{"formula": "rutile-type TiO2–HfO2 superlattice with (100) interfaces", "case": "1 and 1 cation planes in turn, stress-free, space group Cmm2, the ideal rutile cell's axes", "xc": "PBEsol on r2SCAN+rVV10 geometries", "remark": "not checked against measurements", "mean Born effective charge of O along a [e]": -2.85, "mean Born effective charge of O along b [e]": -2.85, "mean Born effective charge of O along c [e]": -3.06}